Compound, Method, Remark, Result
a Σ13(320) grain boundary in Mo with S in hole 1 and its roomy atom taken out and S for its tight atom, PET-MAD (a learned potential), -, per-defect segregation energy -2.12 eV; GB excess volume 0.903 Å
H3Ge–Cl bond activation via SiF2 insertion, "OrbMol (a learned potential, on PBE0 structures)", -, binding energy of the pre-reaction complex 18.59 kJ mol⁻¹; activation barrier for insertion 51.87 kJ mol⁻¹; energy of reaction -158.65 kJ mol⁻¹
oxygen adsorbed on Co(0001) after dosing 3 L O2 at 300 K, PET-MAD (a learned potential), -, adsorption energy of the last O atoms added -3.26 eV; average oxygen chemisorption energy -3.78 eV
a Σ27(115) grain boundary in Cu with C in hole 1, PET-MAD (a learned potential), -, per-defect segregation energy -0.201 eV; grain-boundary energy γGB 0.584 J/m2; GB excess volume 0.439 Å
O adsorbed on monolayer Al on Rh(111) under +0.7% strain, the mean of r2SCAN and BEEF-vdW, may be unconverged, work function change at 1/4 ML 0.27 eV
"Si⁰ → Si²⁺ → O hop of S in Si(001)/SiO2 interface model B (entry 55, d_Si-Si = 2.36 Å, θ_Si-O-Si = 153°, strain ε = -1.5%)", "r2SCAN (CP2K, relaxed)", -, final-state energy relative to the initial state of the hop 2.28 eV; energy barrier for the hop 3.07 eV
reaction in which SiHCl inserts into the bond between H3Si and SiH2OH, CCSD(T) at the basis limit, -, activation barrier for insertion 6.21 kJ mol⁻¹; energy of reaction -188.22 kJ mol⁻¹; singlet-triplet energy difference of the attacking reactant 148.18 kJ mol⁻¹
H3Sn–Cl bond activation via AlCl insertion, CCSD(T) at the basis limit, -, binding energy of the pre-reaction complex 20.92 kJ mol⁻¹; activation barrier for insertion 20.13 kJ mol⁻¹; energy of reaction -174.33 kJ mol⁻¹
"In substituting for Si in atomic layer 2 of the interface between amorphous Ti0.50Si0.50 and Si (site 4, coordinated by 1 Ti and 4 Si, sample 19)", "a tunnelling model on r2SCAN (our DFT code, unrelaxed)", -, common logarithm of the specific contact resistance ρc in Ω·cm² -9.22
O on Sc(0001) under -2% strain, r2SCAN (VASP), -, E_ads(O) at 1/4 ML -6.63 eV; work function change at 1/4 ML 0.015 eV
"N hopping along Si⁰-Si³⁺-CH2(for O) at a Si(110)/SiO2 interface, model A (entry 19: Si-Si 2.37 Å, Si-O-Si 139°)", "HSE06 (VASP, on a learned potential's structure)", -, final-state energy relative to the initial state of the hop 2.20 eV; energy barrier for the hop 3.80 eV
Σ5(210) Rh GB interstitially co-doped with Si at position 1 and P at position 2, PET-MAD (a learned potential), -, per-defect segregation energy -0.969 eV; grain-boundary energy γGB -0.548 J/m2; GB excess volume 1.66 Å
"Si⁰–Sn–O diffusion pathway of B, with Sn substituted for Si²⁺, in Si(001)/SiO2 interface model A (entry 32: Si–Si distance 2.36 Å, Si–O–Si angle 142°)", "HSE06 (CP2K, on relaxed structures, mesh: 1)", -, formation energy with the atom's chemical potential taken in crystalline Si 2.18 eV; final-state energy relative to the initial state of the hop -0.381 eV
O adsorbed on monolayer Ir on Os(0001) under -4.5% strain, "r2SCAN (VASP, free layers: 2, k points: 12, layers: 4, spin orbit: False)", -, E_ads(O) at 1/4 ML -1.43 eV; oxygen adsorption energy for the coverage step from 1/4 to 1/2 ML -1.07 eV; work function change at 1/4 ML 0.43 eV; out-of-plane O vibration frequency at 1/4 monolayer 544 cm-1
"(10-13) grain boundary in Ru, second form, with S in hole 1 and C for its tight atom", PET-MAD (a learned potential), -, per-defect segregation energy -0.735 eV; GB excess volume 0.921 Å
"O2 on a monolayer of Rh on Ir(111), with oxygen at 3/8 ML, beside the pair", PET-MAD (a learned potential), -, O2 dissociation barrier 0.00 eV; O2 adsorption energy (dissociative) -4.12 eV
second atomic configuration of a Σ = 13 (510) boundary in copper, "LDA (SIESTA, on a learned potential's structure, single-ζ)", -, specific resistance 0.1431 fΩ m²
"Ga_Si at film site 11 (coordinated by 7 Ti and 2 Si) of the a-Ti0.50(Si,Ge)0.50/Si0.5Ge0.5 contact (sample 7)", "PET-MAD (a learned potential, unrelaxed)", -, segregation energy ΔE_seg vs. bulk 0.295 eV
O2 on Ta(110) with 1/2 ML O*, the mean of r2SCAN and BEEF-vdW, -, O2 dissociation barrier 0.00 eV; O2 adsorption energy (dissociative) -8.49 eV; work function before O2 adsorption 4.95 eV
"In for Si in plane 3 (site 1, with 3 Ge and 1 Si as neighbours) at a contact of amorphous Ti0.50(Si,Ge)0.50 on Si0.5Ge0.5, sample 4", "a tunnelling model on r2SCAN (VASP, relaxed, spin orbit: False)", -, common logarithm of the specific contact resistance ρc in Ω·cm² -9.23
"Se for Si in the film (site 37, with 6 Ti and 1 Si as neighbours) at a contact of amorphous Ti0.50(Si,Ge)0.50 on Si0.5Ge0.5, wide sample 9", HSE06 + SOC, -, segregation energy ΔE_seg vs. bulk -2.91 eV; ΔSBH for electrons -0.00139 eV
oxygen adsorbed on Ag(111) after dosing 300 L O2 at 600 K, kinetic Monte Carlo on the mean of r2SCAN and BEEF-vdW, a saddle wasn't confirmed, Θ(O) 0.00 ML
"Si hopping along Si⁰-Si³⁺-O at a Si(001)/SiO2 interface, model A (entry 1: Si-Si 2.39 Å, Si-O-Si 118°) at +3.7% strain", PET-MAD (a learned potential), -, final-state energy relative to the initial state of the hop 1.63 eV; energy barrier for the hop 1.73 eV
"Pt migration along Si⁴⁺-O-Si⁴⁺ in amorphous SiO2 (model A, across site 2, Si-O-Si angle 123°)", PET-MAD (a learned potential), -, final-state energy relative to the initial state of the hop 0.398 eV; energy barrier for the hop 0.398 eV
a Σ3(111) grain boundary in Mo, "LDA (SIESTA, unrelaxed, basis: double-ζ polarised, transmission mesh ang: 130)", -, specific resistance 0.7544 fΩ m²
"a-Zr0.50Si0.50/Si (contact sample 3, dopant: Ga_Si, plane 1, site 1, NN: 4 Si)", "PET-MAD (a learned potential, unrelaxed)", -, segregation energy ΔE_seg vs. bulk -0.066 eV
a (10-11) grain boundary in Ru with O in hole 1 and O in hole 2, PET-MAD (a learned potential), -, per-defect segregation energy -1.64 eV; grain-boundary energy γGB -3.59 J/m2; GB excess volume 1.17 Å
"O2 on Cr(110) at -3% strain, with oxygen at 3/4 ML", PET-MAD (a learned potential), -, O2 dissociation barrier 0.00 eV; O2 adsorption energy (dissociative) -6.95 eV
"Sb-doped a-Ti0.50(Si,Ge)0.50/Si0.5Ge0.5 contact (wide sample 6, dopant on Si site 3 in plane 2, coordination: 2 Ge + 2 Si)", "r2SCAN (VASP, relaxed)", -, segregation energy ΔE_seg vs. bulk -0.841 eV; ΔSBH for electrons -0.192 eV; change in volume relative to the undoped structure 10.0 Å³
reaction of F2(H3SiO)Si-OSiF3 with one HF molecule, "OrbMol (a learned potential, on PBE0 structures)", -, reaction barrier 1.000 eV; reaction energy -0.169 eV
"P substituting for Si in atomic layer 2 of the interface between amorphous Ti0.50Si0.50 and Si (site 4, coordinated by 3 Ti and 3 Si, sample 17)", a tunnelling model on HSE06 + SOC (our DFT code), -, common logarithm of the specific contact resistance ρc in Ω·cm² -9.16
"P migration along Si⁴⁺-O-Si⁴⁺ in amorphous SiO2 (model A, across site 1, Si-O-Si angle 119°)", "HSE06 (VASP, on relaxed structures)", -, final-state energy relative to the initial state of the hop -0.149 eV; energy barrier for the hop 1.03 eV